Simulation summary

## Ba2AuSb (P4/mmm)
HISS+SOC results
density of electronic states g(E) within roughly 0.2 eV on either side of the Fermi level: 0.242 states/eV per atom
Fermi-surface average of v_F: 6.236 10⁵ m/s

## CdZn4SeTe4 (R3m), +2.4% biaxial strain in the (10-10) plane, other dimensions held
HSE06 results
wavenumber of the lowest-lying optical phonon at the Brillouin zone centre (negative if imaginary): 28.89 cm⁻¹

## InGa5Sb6 (R3), +1% biaxial strain in the (0001) plane
HSE06 results
volume: 30 A^3/atom

## Sr2In2O5 (I-42m)
r²SCAN results
calculated lowest direct bandgap: 2.247 eV

## LuH2Br (R-3m)
rVV10 results
wavenumber of the lowest-lying optical phonon at the Brillouin zone centre (negative if imaginary): 44.44 cm⁻¹

## Mg3V2O8 (Cmce), +1.5% biaxial strain in the (100) plane, other dimensions held
r2SCAN+rVV10 results
energy relative to the unstrained structure: 4.581 meV/atom
⟨σ_∥⟩ (tension positive): 4.372 GPa

## PdAu5 (Cmmm), on the lattice of NiAu5
AM05 results
density of electronic states g(E) within roughly 0.2 eV on either side of the Fermi level: 0.300 states/eV per atom

## MgY3O (Pm-3m)
PBEsol results
density: 4.675 g/cm^3
nearest-neighbor distance averaged over all atoms: 2.587 Å
lattice constant a: 4.778 Å
average distance from the Y site to its 2 nearest neighbors: 2.389 Å

## CsKRb2Mg4P4 (I4mm)
PBEsol results
volume: 26 A^3/atom

## TiBr2Cl (P1)
rVV10 results
remark: without LO-TO splitting
top zone-centre optical mode: 322 cm⁻¹

## TiSnS4 (I-4)
PET-MAD-S 1.6+D3(BJ) (machine-learned potential) results
G_Hill: 12.80 GPa
Young's modulus (Voigt–Reuss–Hill average): 31.74 GPa
elastic stiffness c11: 29.72 GPa
elastic stiffness c12: 7.09 GPa
elastic stiffness c13: 20.98 GPa
elastic stiffness c33: 45.08 GPa

## AuCuZn (P3m1)
PBEsol results
ΔE_f: -0.1 eV per atom

## NbCoPtSi2 (I-4m2)
LDA results
density of electronic states g(E) within roughly 0.2 eV on either side of the Fermi level: 0.792 states/eV per atom

## ZrIrCoAl (F-43m), +2.4% biaxial strain in the (001) plane
r²SCAN results
remark: without LO-TO splitting
top zone-centre optical mode: 300 cm⁻¹

## FeCo2Ge (P4/mmm)
AM05 results
density of electronic states g(E) within roughly 0.4 eV on either side of the Fermi level: 0.979 states/eV per atom
spin polarization near the Fermi level: -59.96 %
maximum atom-resolved spin moment: 2.701 Bohr magnetons

## Tl4IrO4 (C2/m)
HSE06 results
maximum atom-resolved spin moment: 1.429 Bohr magnetons

## β-TeO3, -1.2% biaxial strain in the (0001) plane
LAK results
energy relative to the unstrained structure: 2.304 meV/atom
⟨σ_∥⟩ (tension positive): -1.936 GPa

## BN (F-43m), -0.5% uniaxial strain along [111]
r²SCAN results
wavenumber of the lowest-lying optical phonon at the Brillouin zone centre (negative if imaginary): 1041 cm⁻¹
average lattice thermal conductivity at room temperature: 847.0 W/m·K
κ_L perpendicular to c at room temperature: 835.9 W/m·K
lattice thermal conductivity κ_L along c at room temperature: 869.0 W/m·K
κ_l,avg (300 K, no isotope scattering): 1871 W/m·K
experiment: unstrained BN (cubic, F-43m): thermal conductivity = 6 W/(cm K), or 600 W/(m K) (polycrystal), thermal conductivity = 749 W/(m K) (300 K), thermal conductivity = 6 W/(cm K) (300 K)

## ScRh2In (Fm-3m)
r2SCAN+SOC results
density of electronic states g(E) within roughly 0.2 eV on either side of the Fermi level: 0.217 states/eV per atom
Fermi-surface average of v_F: 4.778 10⁵ m/s

## MgScSe2 (R-3m)
PET-OMat-S (machine-learned potential) results
volume: 21 A^3/atom

## Ga3P2As (P3m1)
HSE06 results
calculated lowest direct bandgap: 2.200 eV

## MgLaZn2Cd (I-4m2)
r²SCAN results
volume: 22 A^3/atom

## Sr4SiGeO8 (F222), +1.5% shear strain between [100] and [001]
rigid-ion Morse (force field) results
remark: without LO-TO splitting
top zone-centre optical mode: 880 cm⁻¹

## KInMoWO8 (P3m1)
rMS-RPBEl results
calculated energy gap: 4.4 eV